Computed values

When Al_Ge in zinc-blende Ge0.5Si0.5 is calculated with HSE06 hybrid DFT (remark: may be too deep; not checked against measurements), the (-/0) thermodynamic transition level above the valence band edge is 0.12 eV and the (-/0) thermodynamic transition level below the conduction band edge is 0.98 eV.
When the reaction MoO2Cl2 → MoO2Cl* + Cl* at a full inhibitor layer of acetic acid (bound by AcOH → C2H3O2* + ½ H2; 7.4 per nm²) on bare W(110) (1.48 nm² cell, gas at 10 Pa) is calculated with transition-state theory on r2SCAN+rVV10 (remark: not checked against measurements; from a constrained structure, not a true saddle; the adsorbed precursor is ionized, so this holds only at about one per cell; the inhibitors move aside, over an unknown barrier; with estimated vibrations), the E_a(from adsorbed state, 400 °C) in the Arrhenius rate law is 1.62 eV, the log10(A / s⁻¹) for the reaction from the adsorbed state at 400 °C is 11.6, the log10 of the rate constant from the adsorbed state in s⁻¹ at 400 °C is -0.5 and the lg(r_f / s⁻¹) per site, reverse reaction excluded, T = 400 °C is -7.6.
When V_Si in W5Si3 (I4/mcm) (site of multiplicity 8 and symmetry m.2m) is calculated with r2SCAN meta-GGA, the ΔV_rel, 128-site supercell is -4.6 Å^3.
When the gas-phase dissociation Si(NMe2)2(OMe) → Si(NMe2)2 + OCH3 is calculated with PBE0-D3(BJ)//ωB97X-D3(BJ) (remark: not checked against measurements), the dissociation energy at 0 K is 2.86 eV.